Relaxed structures from a DFT study of Ru on Cd's site in Mg3CdTe4 (P-43m)

They can include metastable forms and reference structures, such as a clean host or a free molecule. Learned potentials proposed many of the starting structures, and made any amorphous part.

A periodic cell (Cd5Mg18RuTe24, charge +1, net moment 1 μB), relaxed in DD-RSH-CAM:
48
Lattice="6.4584 -6.4584 6.4584 6.4584 -6.4584 -6.4584 6.4584 12.9167 0" pbc="T T T"
Te 7.93 -5.009 -5.013
Te 11.427 5.02 -5.009
Te 11.252 -1.675 -4.836
Te 8.118 1.676 -4.834
Mg 9.674 -6.518 -3.29
Mg 6.416 -3.264 -3.301
Mg 9.686 0.001 -3.253
Mg 12.948 3.267 -3.303
Mg 9.691 6.525 -3.284
Te 4.837 -4.833 -1.652
Te 11.213 -4.838 -1.689
Te 8.103 -1.708 -1.713
Te 11.272 1.706 -1.71
Te 8.158 4.834 -1.69
Te 14.536 4.832 -1.658
Te 14.496 -1.629 -1.619
Te 4.878 1.627 -1.613
Te 1.639 -1.596 -1.427
Te 17.733 1.597 -1.415
Cd 6.46 -6.46 0.021
Cd 12.889 -6.407 -0.007
Mg 9.668 -3.248 0.006
Mg 16.144 -3.2 -0.046
Cd 6.514 -0.067 -0.011
Cd 12.863 0.061 -0.012
Mg 3.226 3.2 -0.047
Mg 9.704 3.246 0.007
Cd 6.489 6.404 -0.005
Mg 3.313 -3.307 0.077
Mg 16.059 3.311 0.08
Te 11.26 -1.628 1.62
Te 8.109 1.63 1.622
Te 11.251 -8.049 1.663
Te 8.088 -4.84 1.687
Te 4.884 -1.697 1.681
Te 14.486 1.701 1.678
Te 11.283 4.843 1.686
Te 8.12 8.056 1.663
Mg 12.923 -3.205 3.215
Mg 9.686 0.002 3.232
Mg 6.443 3.204 3.215
Mg 9.694 -6.424 3.3
Mg 6.488 -3.273 3.326
Mg 12.88 3.271 3.324
Mg 9.68 6.43 3.3
Te 8.089 -1.618 4.856
Te 11.285 1.617 4.86
Ru 12.915 6.455 6.324

A periodic cell (Cd5Mg18RuTe24, charge +1, net moment 5 μB), relaxed in DD-RSH-CAM:
48
Lattice="6.4584 -6.4584 6.4584 6.4584 -6.4584 -6.4584 6.4584 12.9167 0" pbc="T T T"
Te 8.037 -4.892 -4.901
Te 11.331 4.895 -4.9
Te 11.273 -1.657 -4.825
Te 8.097 1.658 -4.825
Mg 9.686 0.001 -3.253
Mg 9.7 -6.505 -3.244
Mg 6.427 -3.225 -3.249
Mg 12.94 3.227 -3.25
Mg 9.669 6.509 -3.242
Te 11.243 -4.828 -1.666
Te 8.109 -1.674 -1.679
Te 11.264 1.673 -1.677
Te 8.128 4.827 -1.667
Te 4.826 -4.82 -1.643
Te 1.599 -1.588 -1.553
Te 14.513 -1.63 -1.622
Te 4.861 1.629 -1.619
Te 17.769 1.592 -1.555
Te 14.546 4.821 -1.647
Mg 9.645 -9.646 0.05
Cd 6.458 -6.46 0.018
Cd 12.899 -6.417 -0.007
Mg 3.267 -3.268 0.049
Mg 9.679 -3.24 0.002
Mg 16.117 -3.235 -0.039
Cd 6.512 -0.038 -0.008
Cd 12.863 0.034 -0.009
Mg 3.255 3.235 -0.039
Mg 9.693 3.24 0.003
Cd 6.476 6.415 -0.005
Te 11.265 -8.071 1.647
Te 11.261 -1.634 1.632
Te 8.11 1.636 1.633
Te 14.515 1.668 1.65
Te 8.105 8.076 1.646
Te 8.094 -4.831 1.659
Te 4.854 -1.666 1.65
Te 11.276 4.832 1.659
Mg 12.917 -3.21 3.218
Mg 9.687 0.002 3.232
Mg 6.452 3.21 3.218
Mg 9.708 -6.419 3.255
Mg 6.498 -3.232 3.263
Mg 12.871 3.233 3.264
Mg 9.662 6.422 3.253
Te 8.092 -1.623 4.847
Te 11.282 1.623 4.85
Ru 12.913 6.46 6.436
